Computed values

* cleavage of the GeHBr–Br bond in gas-phase GeHBr$_{2}$: ωB97M-V//ωB97X-D3(BJ) (remark: not checked against measurements) bond dissociation energy at 0 K 1.90 eV
* Sr and Ge co-doped wurtzite GaN (16.7% and 16.7% of cation sites, respectively), cell and ions relaxed to zero stress, one Ga$_{32}$Sr$_{8}$Ge$_{8}$N$_{48}$ SQS cell, single ferroelectric domain: DFT (PBEsol) (remark: the same calculation in r2SCAN+rVV10 missed its lab check; linear only in small strains) piezoelectric constant d31 -1.5 pm/V, piezoelectric constant d15 -4.8 pm/V
* capture of a free electron by vapor-phase Mo(C$_{6}$H$_{6}$)(CO) with dissociation to Mo(CO)⁻ + C$_{6}$H$_{6}$: B2GP-PLYP-D3(BJ)//ωB97X-D3(BJ) (remark: not checked against measurements; the double hybrid and the other functionals disagree; a ground state's spin is unsure) thermochemical threshold energy at 0 K 2.49 eV
* amorphous SiO2 with 4.1 OH per nm², etch step (*O)SiF3 + CF4(g) → *OCF3 + SiF4(g) (CF4 breaking the last Si-O back bond; once the site has reacted with 2 HF), at the Si that starts bonded to F at 1.56, F at 1.57, F at 1.57 and O at 1.60 Å, whose 1.60 Å bond breaks, 1.45 nm² cell: HSE06-D3(BJ)//r2SCAN+rVV10 with a ωB97M-V cluster correction (remark: r2SCAN+rVV10 missed its lab check on barriers; one patch of a glass that a learned potential made; one site of one small amorphous model; the surface is metastable, as it has a lower form) activation barrier (from the adsorbed state) 2.88 eV, transition-state energy (relative to the separated reactants) 2.68 eV, reverse barrier (from the adsorbed products) 2.79 eV, overall barrier (largest rise from any state to a later one, desorption included) 2.88 eV